Computed values

We ran r2SCAN meta-GGA on NdCd4O(BO3)3 (No. 8) and found that its atomic volume is 12.2 A^3/atom. When MgZn2Sb2 (No. 164) is calculated with r2SCAN meta-GGA, the atomic volume is 23.4 A^3/atom. We ran MPB, on r2SCAN with the gap of HSE06 on cubic SrTiO3 (Pm-3m) and found that its smallest distance between the centers of two waveguides for 450 nm light is 585 nm. When BiSnSbO6 (No. 149) is calculated with r2SCAN meta-GGA, the calculated density is 7.34 g/cc and the atomisation energy per atom is 4.40 eV per atom. When TaMn (No. 221) is calculated with r2SCAN meta-GGA, the atomic volume is 14.1 A^3/atom. We ran r2SCAN meta-GGA on CuHg2AlTe4 (No. 82) (temperature: 300) and found that its lattice contribution to the c-axis thermal conductivity at 300 K from Boltzmann transport theory at the r2SCAN level is 1.26 W/mK. We ran r2SCAN meta-GGA on the (100) facet of PZT 75/25 (Pb4Zr3TiO12) (No. 6) (remark: may be polar) and found that its E_surf is 1.06 J/m2. When HoScOs (No. 189) is calculated with r2SCAN meta-GGA, the atomic volume is 21.1 A^3/atom. We ran HSE06 hybrid DFT on ZnSiBi2 (No. 122) and found that its calculated bandgap energy is 0.00 eV. When Cd2SnSiAs4 (No. 82) is calculated with r2SCAN meta-GGA, the G is 29 GPa and the elastic modulus (E) is 76 GPa. We ran r2SCAN meta-GGA on a TaNbC2(10-14) slab (No. 166) and found that its E_surf is 1.62 J/m2. When YPd2Al3 (No. 191) is calculated with r2SCAN with the coupling to phonons, the linear specific heat coefficient γ_el (r2SCAN, incl. any SOC correction) is 7.50 mJ/(mol K²). We ran r2SCAN+U on a Ni5GeO4(BO3)2(001) slab (No. 62) and found that its E_surf is 1.80 J/m2. We ran r2SCAN meta-GGA on Hf5Bi4 (No. 193) and found that its total magnetic moment per atom is 0.00 μB per atom. When Ag2MgGeSe4 (No. 82) is calculated with TASK, the calculated difference between the minimum direct gap and the fundamental gap with the TASK functional is 0.00 eV. When Sr3Fe2O5 (No. 71) is calculated with r2SCAN+U, the total magnetic moment per atom is 0.00 μB per atom. When Cs2Te2 (No. 55) is calculated with HSEsol, the atomic volume is 43.1 A^3/atom. We ran HSE06+D3 on Bi8Te3 (No. 166) and found that its calculated bandgap energy is 0.00 eV. We ran r2SCAN meta-GGA on RhPdSn (Pnma) and found that its calculated density is 11.19 g/cc, its decomposition energy (negative if stable) is -6 meV atom⁻¹, its atomisation energy per atom is 4.73 eV per atom and its DOS(E_F) is 0.58 per eV per atom. When DyCu3S3 (No. 148) is calculated with HSE06 hybrid DFT (remark: 4f levels left out), the calculated smallest direct gap is 2.50 eV. In experiments on DyCu3S3 (trigonal, P-3), the band gap is 1.6 eV (conductivity). We ran r2SCAN+rVV10, from the optical spectrum on Sc2BiSe (No. 187) and found that its plasma frequency of the conduction electrons is 3.09 eV. When Rb4Au7Sn2 (No. 166) is calculated with r2SCAN, from the optical spectrum, the plasma frequency of the conduction electrons is 2.43 eV. We ran r2SCAN meta-GGA on KSr8 (No. 139) and found that its compression modulus is 11 GPa. We ran r2SCAN, from the optical spectrum on TbCuAl (No. 189) and found that its plasma frequency of the conduction electrons is 3.59 eV. When Ba3In2O5F2 (I4/mmm) is calculated with r2SCAN meta-GGA, the compression modulus is 97 GPa. We ran r2SCAN meta-GGA on La8Ge5As (No. 82) and found that its E_f is -1.07 eV per atom. When Tb3CuO6 (No. 2) (gap: HSE06, wavelength: 207, period: 100, width: 30, height: 150) is calculated with r2SCAN+U with the gap of HSE06, with independent particles, the refractive index n of the film at 207 nm is 1.86 and the imaginary refractive index k of the film at 207 nm is 0.61. When Y5Ge3C (No. 193) is calculated with r2SCAN, for the best-conducting or the mean polarisation (remark: above a zero of ε1 at 0.72 eV that is too damped to count), the lowest plasmon energy for the electric field along the most conductive direction or averaged over directions is 14.92 eV. When beta-GeS2 (P21/c) is calculated with r2SCAN+rVV10, the compression modulus is 15 GPa. As measured, GeS2 (amorphous) has a bulk modulus of 13.5 GPa. When AgZnGaTe3 (No. 8) is calculated with HSE06+D3, the atomic volume is 28.7 A^3/atom. When Cu2ZrSe3 (No. 12) (wavelength: 940, thickness: 600, diameter: 5, bias: 1.2, gap: HSE06, bands: hse06, shift: -0.08) is calculated with a photodiode's simulation (drift-diffusion from r2SCAN+rVV10 and HSE06, with an input set by hand) (remark: with an input set by hand), the bandwidth (BW) as a photodiode is 16.74 GHz, the QE at 940 nm is 82 %, the bandwidth-efficiency product (BEP) is 13.71 GHz and the saturation photocurrent per unit area is 6706.0 A/cm². We ran r2SCAN with the gap of HSE06, with independent particles on tetragonal perovskite strontium hafnium oxide and found that its imaginary refractive index k of the film at 532 nm is 0.00 and its refractive index n of the film at 532 nm is 1.99.